Computed values

Fe2W (space group P63/mmc)
functional: SevenNet-l3i5 (machine-learned potential)
volume: 12.2 Å³/atom

In3B5C (space group Amm2)
functional: revPBE
remark: doubtful: it includes the strain energy of another functional's geometry
energy of formation: 0.43 eV/atom

NaH (space group Fm-3m), +1% biaxial strain in the (001) plane
functional: PBE+D3(BJ)
calculated smallest direct gap: 4.800 eV

SnGe (space group F-43m), +3% biaxial strain in (001), no Poisson relaxation
functional: DFT (LDA)
density of states within about 0.2 eV of the Fermi level: 0.043 states/eV per atom
energy relative to the unstrained cell: 18.47 meV/atom
mean in-plane stress, positive in tension: 3.308 GPa

BePbSSe (space group P3m1)
functional: PET-OMAD-S (machine-learned potential)
energy of formation: -0.49 eV/atom

NaCaIn3P4 (space group P-43m)
functional: DFT (PBE)
bulk modulus: 48 GPa

Sr2TiSnO6 (space group P4/mmm)
functional: DFT (PBEsol)
remark: doubtful
hole mass (harmonic mean over directions): 1.076 m_e

rhombohedral lithium metaniobate (space group R3c)
functional: DFT (PBEsol)
lattice constant a: 5.134 Å
lattice constant c: 13.83 Å
density: 4.667 g/cm³
mean distance to the nearest neighbour: 1.917 Å
shortest distance from Nb to its first shell of neighbours: 1.884 Å
longest distance from Nb to its first shell of neighbours: 2.115 Å
observed: a = 5.147, c = 13.856 Å (trigonal, distorted ilmenite type, single crystal), density = 4.63 g/cm³ (single crystal)

InGaSe2, atomically thin sheet, uniaxial strain ε_yy = +0.8%, y in-plane and ⊥ shortest lattice vector
functional: SCAN
remark: doubtful
ionization energy: 6.06 eV

BAl2PAs2 (space group Imm2)
functional: PET-OMAD-S (machine-learned potential)
lowest optical phonon at the zone centre (negative if imaginary): 90.26 cm⁻¹

Pt2NiGe2 (space group Amm2)
functional: DFT (r2SCAN)
density of states within about 0.2 eV of the Fermi level: 0.399 states/eV per atom

W3Mo3Co7 (space group R3m)
functional: DFT (LDA)
density of states within about 0.4 eV of the Fermi level: 1.103 states/eV per atom
spin polarisation near the Fermi level: -2.06 %

CuAu-ordered InGaSb2
functional: r2SCANh
calculated smallest direct gap: 0.535 eV
observed: Ga0.5In0.5Sb (alloy, F-43m): band gap = 0.34 eV

Ce2ZrO6 (space group P-3m1)
functional: hybrid DFT (HSE06)
calculated band gap: 3.50 eV

phenacite-type trigermanium tetranitride, relaxed from P63
functional: PET-OMat-S (machine-learned potential)
volume: 12.7 Å³/atom

iron(III) titanate (space group Cmc21), ε_[100] = +1.5%, uniaxial
functional: rigid-ion Morse (force field)
energy relative to the unstrained cell: 1.785 meV/atom
uniaxial stress, positive in tension: 3.406 GPa

Na2LiAlH6 (space group Fm-3m), -1% uniaxial strain along [110]
functional: DFT (r2SCAN)
remark: doubtful
mean electron mass: 0.53 m_e

BaCaSn2O6 (space group P4/mmm)
functional: DFT (r2SCAN)
shear modulus (Hill average): 94.98 GPa
Young's modulus (Hill average): 238.9 GPa
elastic constant C11: 307.5 GPa
elastic constant C12: 98.26 GPa
elastic constant C13: 88.78 GPa

YPb2TaO6 (space group P4/mmm), on the lattice of ScPb2TaO6
functional: SevenNet-0 (machine-learned potential)
lowest optical phonon at the zone centre (negative if imaginary): -235.6 cm⁻¹

Cu2GaAlO4 (space group P-3m1)
functional: DFT (r2SCAN)
energy of formation: -1.89 eV/atom

W7Mo (space group C2/m), (001) biaxial strain, ε = -2.4%
functional: DFT (r2SCAN)
density of states within about 0.2 eV of the Fermi level: 0.437 states/eV per atom
mean in-plane stress, positive in tension: -14.38 GPa

Hf3Zr3Al6C10 (space group P3m1), (11-20) biaxial strain, ε = +4.5%
functional: DFT (r2SCAN)
density of states within about 0.4 eV of the Fermi level: 0.089 states/eV per atom
mean in-plane stress, positive in tension: 17.61 GPa

SnGe3O8 (space group C2/m), ε_[001] = -1%, uniaxial
functional: RPBE
calculated band gap: 1.52 eV

titanium(III) nitride, ε_[111] = -3.6%, uniaxial
functional: DFT (PBEsol)
density of states within about 0.2 eV of the Fermi level: 0.397 states/eV per atom
mean Fermi velocity: 7.273 10⁵ m/s
energy relative to the unstrained cell: 16.55 meV/atom
uniaxial stress, positive in tension: -15.38 GPa

Mg4GeSiO8 (space group P3m1), +1.5% biaxial strain in the (0001) plane
functional: DFT (PBE)
volume: 11.3 Å³/atom

ZnSnAsSb (space group R3m), ε_[1-100] = +1%, uniaxial
functional: DFT (PBEsol)
lattice constant a: 4.286 Å
lattice constant c: 21.15 Å
density: 5.676 g/cm³
mean distance to the nearest neighbour: 2.584 Å
shortest distance from As to its first shell of neighbours: 2.486 Å
longest distance from As to its first shell of neighbours: 2.593 Å

InGaS3 (space group R3c), (0001) biaxial strain, ε = +3%
functional: DFT (r2SCAN)
volume: 21.0 Å³/atom

Ag2BiSbS4 (space group C2/m)
functional: PBEsol+D3
remark: doubtful: it includes the strain energy of another functional's geometry
energy of formation: -0.35 eV/atom

YLiOS (space group P3m1)
functional: GW (G0W0@PBE)
calculated band gap: 4.02 eV

HfVSe4 (space group Cmmm), +2% uniaxial strain along [100]
functional: DFT (PBEsol)
density of states within about 0.2 eV of the Fermi level: 0.640 states/eV per atom
spin polarisation near the Fermi level: 81.65 %
largest spin moment on one atom: 1.106 μB
energy relative to the unstrained cell: 3.098 meV/atom
uniaxial stress, positive in tension: 1.986 GPa

InAuN2 (space group R-3m)
functional: DFT (PBEsol)
energy of formation: 0.95 eV/atom

MnRu2Al (space group I4/mmm)
functional: DFT (LDA)
density of states within about 0.4 eV of the Fermi level: 0.477 states/eV per atom
largest spin moment on one atom: 2.309 μB